Simulation summary

Q: What does SCAN give for A15 Ti3Pt?
A: The density of electronic states g(E) within roughly 0.4 eV on either side of the Fermi level is 1.138 states/eV per atom.

Task: estimate the CHGNet 0.3.0 (machine-learned potential) result for the (100) surface of LuFe4Ge2 (P42/mnm) (10.5 Å film).
Answer: surface energy 1.1 J/m²

Q: What does HSEsol give for Nb substituting for Ta in Ta2IrGa3 (P63/mmc) (1 in 12)?
A: The density of electronic states g(E) within roughly 0.4 eV on either side of the Fermi level is 0.389 states/eV per atom.

Task: estimate the hybrid DFT (HSE06) result for a Ti atom occupying a Sn lattice site in AgCuZnSnTe4 (I-4) (substituted fraction x = 1/4).
Answer: calculated largest E_g near the Fermi energy 0.835 eV and calculated occupied-unoccupied gap 0.835 eV

Task: estimate the hybrid DFT (HSE06) result for MgHg2SSe2 (Cmc21).
Answer: calculated largest E_g near the Fermi energy 1.250 eV and calculated occupied-unoccupied gap 1.250 eV

Q: What does DFT (r2SCAN) give for the LaRuAsO (100) surface (P4/nmm) (6.1 Å thin film)?
A: The surface energy is 1.5 J/m².

Q: What does DFT (PBEsol) give for a neutral vacant Si site (site 1 of 5) in ordered RuGe0.125Si0.875 (P4/mmm) (supercell of 32 atoms)?
A: The density of electronic states g(E) within roughly 0.4 eV on either side of the Fermi level is 0.310 states/eV per atom.

Task: estimate the DFT (PBEsol) result for the In5N2PAs2 (11-20) surface (R3m) (3.9 Å thin film).
Answer: surface energy 0.4 J/m²